We ran HSE06 on Lu4BiO4Br [Imma] and found that its theoretical minimum vertical gap between the valence and conduction bands is 1.68 eV. When orthorhombic Hg3ZrF10 [Cmcm, #63] is calculated with PBE0, the atomic volume is 13.0 Å³ per atom. We ran r²SCAN on hexagonal YbCuSi [P6_3/mmc, #194] and found that its bulk modulus K is 81 GPa. We ran r2SCAN+rVV10 on trigonal CoCl2 [P-3m1, #164] and found that its D_calc is 3.52 g/cc, its E_hull (compound itself excluded from the hull) is -230 meV per atom and its energy of cohesion is 3.61 eV/atom. As measured, CoCl2 (CdCl2 type, R-3m) has a density of 3.356 g/cm³. As measured, CoCl2 (R-3m) has a cohesive energy of 3.42 eV per atom (heats of formation). We ran r²SCAN on monoclinic SrMgTiO4 [P2/c, #13] and found that its heat of formation is -3.16 eV/atom. We ran r2SCAN+U on monoclinic NiMnP2O7 [C2, #5] and found that its largest site-resolved magnetic moment is 4.24 μB, its magnetic polarization J is 0.00 T and its energy of the lowest non-ferromagnetic order relative to the ferromagnetic state is -2.8 meV per magnetic atom. We ran HSE06 on monoclinic BiIn2GaS6 [P2_1/m, #11] and found that its theoretical band gap is 2.72 eV. When tetragonal TlAuCl2 [I4/mcm, #140] is calculated with r2SCAN+rVV10, the theoretical band gap is 1.43 eV. When orthorhombic MnPdGe [Pnma, #62] is calculated with r²SCAN, the largest site-resolved magnetic moment is 3.85 μB and the absolute value of the spin polarization at EF is 3 %. When rhombohedral CrTeO3F3 [R3, #146] is calculated with r2SCAN+U (remark: the magnetic order is undecided), the net magnetization is 0.00 μ_B/atom. When tetragonal LiCuFeF6 [P4_2nm, #102] is calculated with r2SCAN+U, the largest site-resolved magnetic moment is 4.06 μB, the magnetic polarization J is 0.48 T and the energy of the lowest non-ferromagnetic order relative to the ferromagnetic state is -32 meV per magnetic atom. When cubic Pt3Ga3Ge4 [Im-3m, #229] (spin-paired calculation) is calculated with r2SCAN+rVV10, the D_calc is 10.63 g/cc, the energy of cohesion is 4.72 eV/atom and the D(EF) is 0.24 per eV per atom. When monoclinic Ac5SbSe4 [C2/m, #12] is calculated with r2SCAN+rVV10, the atomic volume is 32.6 Å³ per atom. We ran PBE on hexagonal SrMoN2 [P6_3/mmc, #194] and found that its atomic volume is 12.5 Å³ per atom. We ran r²SCAN on trigonal Li2NpN2 [P-3m1, #164] and found that its bulk modulus K is 122 GPa. When cubic ScCu4In [F-43m, #216] is calculated with r²SCAN, the bulk modulus K is 128 GPa. We ran r²SCAN on hexagonal Lu2CuAlO5 [P-6m2, #187] and found that its net magnetization is 0.00 μ_B/atom. When LaMgCu2 [R-3m] is calculated with r²SCAN, the heat of formation is -0.15 eV/atom. We ran r²SCAN on Ti3Bi [Cmcm] and found that its theoretical band gap is 0.00 eV. As measured, Ti3Bi (phase not stated) has a band gap of 0 eV (a metal, no gap). We ran r²SCAN on tetragonal Cr(OH)2 [I4_122, #98] and found that its net magnetization is 0.00 μ_B/atom. When Ca4Ni5Si10 [Immm] is calculated with r²SCAN, the heat of formation is -0.58 eV/atom. When hexagonal TaOs3 [P6_3/mmc, #194] is calculated with PBE, the heat of formation is -0.14 eV/atom. When monoclinic AgSiAsS4 [P2_1, #4] is calculated with HSE06, the theoretical minimum vertical gap between the valence and conduction bands is 2.88 eV. When tetragonal Cs2SrF4 [I4/mmm, #139] (compare: mixture) is calculated with RPBE, the V_RPBE is 26.90 Å³ per atom and the energy of formation E_f at the RPBE level is -3.101 eV/atom.